First-principles data

formula & space group & system & theory & remark & principal ¹⁹F hyperfine value (smallest in size) [MHz] & principal ¹⁹F hyperfine value (middle in size) [MHz] & principal ¹⁹F hyperfine value (largest in size) [MHz] & core-polarization part of the isotropic ¹⁹F hyperfine coupling [MHz] \\
\hline
indium gallium zinc oxide & No. 10 & F–Li defect pair (F_{i}–Li_{Zn}), Ga and Zn ordered in rows, charge -1, spin 1/2, about C1 symmetry, nucleus: F with 1 Li at 1.80 Å, 1 Ga at 1.87 Å and 1 Zn at 2.13 Å, part of the defect, 2.19 Å from the atom with the most spin & HSE06 & in a test radical the isotropic part was over 25% off the all-electron value & -11.2 & -12.3 & 383 & -89.8 \\
monoclinic hafnium dioxide & - & F–Nb defect pair (F_{i}–Nb_{Hf}), charge -1, spin 1/2, about C1 symmetry, nucleus: F with 2 Hf at 2.14 to 2.25 Å, 4 O at 2.26 to 2.46 Å and 1 Nb at 2.50 Å, part of the defect, 2.5 Å from the atom with the most spin & HSE06 & in a test radical the isotropic part was over 25% off the all-electron value & 1.12 & -1.80 & 15.2 & -0.13 \\
α-germanium & - & F–vacancy defect pair (F_{i}–V_{Ge}), at the measured lattice, charge -1, spin 1, about Cs symmetry, nucleus: F with 1 Ge at 1.81 Å, part of the defect, 2.73 Å from the atom with the most spin & HSE06 & the ground state is unsure; probably depends on the cell's size; in a test radical the isotropic part was over 25% off the all-electron value & 31.8 & 50.2 & 66.5 & -15.9 \\
hafnium zirconate & No. 7 & Ti–F defect pair (Ti_{Hf}–F_{O}), polar orthorhombic phase, Hf and Zr in alternate (001) planes, charge 0, spin 1/2, on the O site with 2 Hf and 1 Zr at a mean 2.11 Å, about C1 symmetry, nucleus: F with 1 Ti at 2.15 Å, 1 Hf at 2.27 Å and 1 Zr at 2.29 Å, part of the defect, 2.15 Å from the atom with the most spin & HSE06 & in a test radical the isotropic part was over 25% off the all-electron value & -12.1 & -16.7 & 17.6 & -2.24 \\